| Compound | Case | Method | Remark | Result |
|---|---|---|---|---|
| gas-phase reaction IrHBr2 → IrBr + HBr | - | transition-state theory on ωB97M(2)//PBE0-D3(BJ) | not checked against measurements; the saddle lies below the separated products; spin-orbit coupling is treated only roughly | log10 of the high-pressure rate constant in s⁻¹ (200 °C) -12.4; log10 of the high-pressure rate constant in s⁻¹ (300 °C) -7.4; log10 of the high-pressure rate constant in s⁻¹ (400 °C) -3.9 |
| PF<sub>2</sub>* → PF* + F* on Mo(110) | - | rev-vdW-DF2 | - | P-F distance in the transition state (breaking bond) 1.90 Å; magnitude of the transition state's imaginary frequency (rigid slab) 120 cm-1; net Bader charge on the adsorbate in the transition state -0.90 e; zero-point correction to the forward barrier -0.02 eV |
| 4H-SiC(0001), with one OH on each top Si atom | ordered monolayer of the silanetriol C8H20O3Si (O-H* + R-Si(OH)3 → O-Si(OH)2R* + H2O, R = octyl), 3.49 molecules per nm², 2 per cell | rev-vdW-DF2 | this kind of calculation missed its lab check; on the hexagonally stacked one of this polytype's two terraces; the silanes aren't cross-linked | monolayer thickness (from the uncoated surface's top atom to the molecules', not counting H) 9.7 Å |
| bare m-ZrO<sub>2</sub>(-111) surface | Hf atom (in C6H18HfN3; bonded to 3 N, and to 3 O of the surface) of the adsorbed product of the step Hf(NMe2)4 → Hf(NMe2)3* + NMe2*, at a coverage of 0.75/nm² | r²SCAN ΔSCF on r²SCAN+rVV10 geometries | not checked against measurements; the product may have lower forms; less sure for a transition metal in a compound | core-level Hf 4f7/2 binding-energy shift (relative to Hf bonded to 4 N in gaseous Hf(NMe2)4) 0.72 eV; initial-state part of the Hf 4f7/2 shift (relative to Hf bonded to 4 N in gaseous Hf(NMe2)4) 1.68 eV; final-state (screening) part of the Hf 4f7/2 shift (relative to Hf bonded to 4 N in gaseous Hf(NMe2)4) -0.96 eV |